Simulation summary

With PET-MAD-S 1.6 (machine-learned potential), we obtain for V_Ti× (site 2 of 3) in tetragonal Ti₅MoCo₄ [P4/mmm, #123] (relative to the pure elements, supercell of 40 atoms) an energy of formation of 2.6 eV. With PET-OMat-S (machine-learned potential), we obtain for In_Sr× in orthorhombic SrAgIn₂ [Cmcm, #63] (relative to the pure elements, supercell of 32 atoms) an energy of formation of 1.3 eV.